DFT results

| compound | space group | case | functional | theoretical electronic band gap [eV] |
|---|---|---|---|---|
| Ba2PH | P4/nmm | on the lattice of Ba2AsH | r2SCANh | 1.5 |
| InCuPd$_{2}$ | P4/mmm | biaxially strained by +1% in the (110) plane | HSE06 | 0.0 |
| NiCaN | P4/mmm | - | HSE06 | 0.0 |
| CsPF$_{4}$ | C2 | - | HSE06 | 5.9 |
| Co$_{4}$SiGe | Pmn2$_{1}$ | - | AM05 | 0.0 |
| FePdSb | P4/nmm | - | PBEsol+DMFT | 0.0 |
| TlRb$_{2}$Br$_{3}$ | Immm | - | RS-DDH | 5.6 |
| Ca2BiI | R-3m | - | HSE06 | 1.7 |